Simulation summary

| compound | space group | method | remark | a-axis Drude plasma energy squared [eV²] | (ħω_p,b)² [eV²] | squared Drude plasma frequency (ħω_p)² along c [eV²] |
|---|---|---|---|---|---|---|
| Ta3B4 | Immm | RPBE | not checked against measurements | 40.7 | 33.1 | 29.7 |
| Pd3Be | Cmcm | r²SCAN + spin-orbit coupling | not checked against measurements | 37.2 | 25.9 | 20.7 |